Simulation summary

According to r2SCAN+U shifted to the HSE06 gap, K3O8TiV2 [C2/m] has a refractive index at 589 nm (at 16° from c) of 2.24 and a refractive index at 589 nm (at 16° from a) of 4.18.